Computed values

Crystal, Symmetry, Case, Method, Remark, Substitution energy [eV]
trigonal Hf3Zr2TiN6, P-3m1, "boron replacing nitrogen (site 3 of 3), 1 of 24 replaced", r2SCAN+D3(BJ)+SOC, doubtful: it includes the strain energy of another functional's geometry, 2.27
tetragonal Mg2CdZn2O5, I-4m2, "lithium replacing cadmium, 1 of 5 replaced", PBEsol+D3, doubtful: it includes the strain energy of another functional's geometry, -0.11
rhombohedral Bi3S4, R-3m, "phosphorus replacing sulfur (3-fold site), 1 of 16 replaced", LDA, -, 0.60
cubic LiTaCoGa, F-43m, "niobium replacing tantalum, 1 of 8 replaced", HSE06, -, -0.09
tetragonal Ni9InSb2, P4/mmm, "gallium replacing indium, 1 of 4 replaced", r2SCAN, -, -0.71
Sc3SnO, Pm-3m, "H substituting for O, 1 in 8", r2SCAN, -, 4.84
orthorhombic LaRu2AlO6, Pmn2_1, "hafnium replacing lanthanum, 1 of 4 replaced", WC, doubtful: it includes the strain energy of another functional's geometry, -0.30
tetragonal Zn2GeSiAs4, I-42m, "aluminum replacing silicon, 1 of 4 replaced", LDA, doubtful: it includes the strain energy of another functional's geometry, -0.52
kesterite CZGS, I-4, "indium replacing germanium, 1 of 4 replaced", optB88-vdW, doubtful: it includes the strain energy of another functional's geometry, -0.32
LiCl, F-43m, "Zn substituting for Li, 1 in 27", AM05, doubtful: it includes the strain energy of another functional's geometry, 3.76
1T-silicon ditelluride, -, "iodine replacing tellurium, 1 of 36 replaced", PET-OMAD-S (machine-learned potential), doubtful: it includes the strain energy of another functional's geometry, -0.54
Heusler TiCo2Al, -, "nickel replacing cobalt, 1 of 16 replaced", PBEsol, -, 0.12
ZnSnSb2, I-42d, "V substituting for Sn, 1 in 8", r2SCAN+D3(BJ), doubtful, 1.12
K2CdAsH, P21/m, "Ga substituting for Cd, 1 in 8", PBEsol, -, 0.53
cubic TaNi4Cu, F-43m, "iron replacing nickel, 1 of 16 replaced", HSE06, doubtful: it includes the strain energy of another functional's geometry, -0.40
hexagonal Sc3Rh2In4, P-6, "cadmium replacing indium (12-fold site), 1 of 12 replaced", r2SCAN+SOC, doubtful: it includes the strain energy of another functional's geometry, 0.65
tetragonal CoIn5, I4/mcm, "nickel replacing cobalt, 1 of 4 replaced", r2SCAN, -, -0.65
rhombohedral IrPd3Al4, R3, "gallium replacing aluminum (next to 6 Al, 2 Ir and 5 Pd), 1 of 16 replaced", PET-OMat-S (machine-learned potential), -, 0.65
trigonal WMoSe3Te, P-3m1, "iodine replacing tellurium, 1 of 8 replaced", rVV10, doubtful: the cell isn't fully relaxed, 0.87
Hg2SnSiP4, I-4, "As substituting for P, 1 in 16", r2SCAN+SOC, doubtful: it includes the strain energy of another functional's geometry, 0.08
monoclinic Sn3Ge3Se4Te2, Cm, "bismuth replacing tellurium (next to 4 Ge and 2 Sn), 1 of 6 replaced", HSE06, doubtful: it includes the strain energy of another functional's geometry, 1.16
hexagonal Hf3Zr2Ge3, P6_3/mcm, "titanium replacing zirconium, 1 of 8 replaced", PET-MAD-S 1.6 (machine-learned potential), -, 0.04
tetragonal Sc2RuAgC, P4/mmm, "nitrogen replacing carbon, 1 of 6 replaced", PBEsol, -, -2.05
Sc3P2, Pnma, "As substituting for P (7-fold site), 1 in 16", MACE-MPA-0 (machine-learned potential), -, 0.40